We ran DFT-PBEsol on a (100) slab of ZrPd<sub>2</sub>Al<sub>5</sub> (approximately 10 Å thick, indexed in the ordered unit cell, with In on the outermost Al sites) and found that its workfunction is 4.27 eV.

When Sr4Pt2Cu6PbAs7 (Cm) (middle pair) is calculated with DFT-r2SCAN, the minimum distance between the two lead atoms is 4.441 Å.

When the (11-20) surface of Ga<sub>2</sub>PSb (#156) (slab thickness = 10.2 Å) is calculated with DFT-r2SCAN, the average nearest-neighbor distance is 2.440 Å, the geometric slab thickness excluding atomic radii is 9.195 Å and the minimum interatomic distance is 2.274 Å.

When the (1 0 0) surface of Cu<sub>2</sub>InAlSe<sub>4</sub> (#121) (slab thickness = 11.3 Å) is calculated with vdW-DF2, the electron affinity χ is 4.49 eV.

When the (11-20) surface of LaYSeS (#160) (slab thickness = 12.1 Å) is calculated with mBEEF, the density of electronic states g(E) within roughly 0.2 eV on either side of the Fermi level is 0.516 states/eV per atom.

When the (100) surface of Ca8RhAg2 (C2/m) (8.7 Å film) is calculated with DFT-PBEsol, the density of electronic states g(E) within roughly 0.2 eV on either side of the Fermi level is 0.730 states/eV per atom.

We ran DFT-HSE06 on YbNi<sub>2</sub>Ge<sub>2</sub> (#139) (remark: doubtful: it includes the strain energy of another functional's geometry) and found that its E<sub>f</sub> is -0.54 eV atom⁻¹.

We ran DFT (LDA) on the (11-20) surface of YNbN<sub>2</sub> (#194) (slab thickness = 7.9 Å) and found that its density of electronic states g(E) within roughly 0.2 eV on either side of the Fermi level is 0.525 states/eV per atom.

When a (110) slab of Ti<sub>3</sub>W<sub>2</sub>Zn (approx. thickness 9 Å, V instead of the outermost Ti) is calculated with DFT-r2SCAN (remark: doubtful), the workfunction is 4.73 eV.

When W<sub>3</sub>GaAl<sub>3</sub>Ge<sub>2</sub> (#5) is calculated with DFT-r2SCAN, the E<sub>f</sub> is -0.07 eV atom⁻¹.

When the (0 0 1) surface of AgCuSb (#129) (slab thickness = 12.6 Å) is calculated with vdW-DF3-opt2, the γ<sub>surf</sub> is 0.63 J/m^2.

When Gd<sub>V</sub> in tetragonal lanthanum orthovanadate (on 1 of 6 sublattice sites) is calculated with mBEEF, the total magnetization of the cell is 7 Bohr magnetons and the maximum local spin moment is 6.643 Bohr magnetons.

We ran PET-OMat-S (machine-learned potential) on the (0 1 0) surface of Ba<sub>2</sub>CN<sub>2</sub>Br<sub>2</sub> (#12) (slab thickness = 6.9 Å) and found that its γ<sub>surf</sub> is 0.29 J/m^2.

When Cd<sub>Pd</sub> in Y<sub>3</sub>Ir<sub>2</sub>Pd (#12) (on 1 of 4 sublattice sites) is calculated with DFT-r2SCAN, the ΔE<sub>sub</sub> is 1.29 eV.

When Sn<sub>As</sub> (site 2 of 2) in Ca<sub>8</sub>As<sub>5</sub>S (#82) (on 1 of 10 sublattice sites) is calculated with DFT (LDA), the density of electronic states g(E) within roughly 0.4 eV on either side of the Fermi level is 0.143 states/eV per atom.

When the (100) surface of Sr2Pd2Al (Fdd2) (7.7 Å film) is calculated with DFT-r2SCAN, the average nearest-neighbor distance is 2.728 Å, the geometric slab thickness excluding atomic radii is 7.215 Å and the minimum interatomic distance is 2.457 Å.

When neutral H<sub>i</sub> in VIr<sub>6</sub>Rh (#123) (32 atoms per supercell) is calculated with DFT-PBEsol, the density of electronic states g(E) within roughly 0.4 eV on either side of the Fermi level is 0.893 states/eV per atom.

We ran DFT-PBEsol on CoPt<sub>2</sub>Cu (#123) and found that its net spin moment is 0.64 Bohr magnetons per atom.

We ran DFT (LDA) on Au<sub>Mg</sub> (site 2 of 5) in Mg<sub>15</sub>Mn (#187) (on 1 of 30 sublattice sites) and found that its density of electronic states g(E) within roughly 0.4 eV on either side of the Fermi level is 0.493 states/eV per atom, its spin polarization around the Fermi energy is -20.85 % and its maximum local spin moment is 3.473 Bohr magnetons.

When neutral V<sub>Co</sub> in TaCo<sub>2</sub>Al<sub>5</sub> (#139) (supercell size: 40 atoms, reference: pure elements) is calculated with DFT (LDA) (remark: doubtful: it includes the strain energy of another functional's geometry), the formation energy is 1.47 eV.

We ran DFT-PBEsol on the (1 1 0) surface of Cu<sub>4</sub>Si (#87) (slab thickness = 7.9 Å) and found that its workfunction is 4.16 eV.

We ran PET-OMAD-S (machine-learned potential) on Mg<sub>2</sub>Ag<sub>3</sub>In (#164) and found that its lowest zone-center optical phonon frequency (negative if imaginary) is 59.94 cm⁻¹.

When Au<sub>Pt</sub> (6-fold site) in La<sub>3</sub>Pt<sub>4</sub>Ga<sub>4</sub> (#12) (on 1 of 12 sublattice sites) is calculated with DFT-PBEsol, the ΔE<sub>sub</sub> is 0.83 eV.

When the (1 0 0) surface of Pb<sub>4</sub>SnSe<sub>2</sub>Te<sub>3</sub> (#107) (slab thickness = 6.7 Å) is calculated with HSEsol, the electron affinity χ is 4.05 eV.

We ran r2SCAN+D3(BJ) on the (10-11) surface of SrAs<sub>2</sub>O<sub>6</sub> (#193) (slab thickness = 5.9 Å) and found that its γ<sub>surf</sub> is 0.99 J/m^2.

When Au<sub>Fe</sub> in Fe<sub>4</sub>PtPd (#216) (on 1 of 16 sublattice sites) is calculated with HSE12, the density of electronic states g(E) within roughly 0.4 eV on either side of the Fermi level is 0.279 states/eV per atom, the spin polarization around the Fermi energy is -28.15 %, the total magnetization of the cell is 46.81 Bohr magnetons and the maximum local spin moment is 3.223 Bohr magnetons.

We ran MACE-MPA-0 (machine-learned potential) on the (1 1 0) surface of NbCu<sub>2</sub>Zn<sub>3</sub> (#123) (slab thickness = 4.0 Å) and found that its γ<sub>surf</sub> is 1.30 J/m^2.

When Ga<sub>2</sub>Al<sub>3</sub>BN<sub>6</sub> (#146) is calculated with MVS, the calculated widest DOS gap near the Fermi level E<sub>F</sub> is 4.267 eV and the calculated highest occupied to lowest unoccupied eigenvalue gap is 4.267 eV.

When TaTiNbMo5 (Fmm2) is calculated with DFT-PBEsol, the atomic volume is 15.8 Å3/atom.

When Cr<sub>Fe</sub> in Li<sub>2</sub>FeSiO<sub>4</sub> (lithium iron orthosilicate) (#31) (on 1 of 4 sublattice sites) is calculated with DFT-r2SCAN, the a-axis lattice constant is 6.333 Å, the unit-cell parameter b is 5.295 Å, the cell length c is 4.857 Å, the average bond length at the dopant site (4 nearest neighbors) is 2.065 Å and the volumetric strain based on volume per atom is -0.234 %.

We ran BEEF-vdW on O<sub>N</sub> (site 8 of 8) in Hf<sub>2</sub>Zr<sub>5</sub>TaN<sub>8</sub> (#1) (on 1 of 16 sublattice sites) (remark: doubtful: it includes the strain energy of another functional's geometry) and found that its ΔE<sub>sub</sub> is -1.81 eV.

When Zn2NBr (Pna21) is calculated with DFT-PBEsol, the E<sub>f</sub> is -0.45 eV atom⁻¹.